First-principles data

Task: estimate the r2SCAN result for an O atom (bonded to 3 In and 1 Zn; to 2 In and 1 Zn without the defect; 3.90 Å from the defect) at an O vacancy holding one H (charge -1; as H on metal; the missing O was bonded to 1 In, 1 Ga and 1 Zn; nearest metals Zn at 1.8 Å, In at 2.4 Å, Ga at 2.8 Å, In at 2.9 Å and Zn at 3.0 Å) in underdense amorphous InGaZnO4 of density 5.53 g/cm³ (remark: such values missed their lab check; a learned potential made the glass; metals trap two of the electrons, and in HSE06 such forms are almost never as stable as charge +1; includes a lasting rearrangement of the glass).
Answer: ¹⁷O NMR quadrupolar coupling parameter C_Q -3.50 MHz and η (EFG) 0.39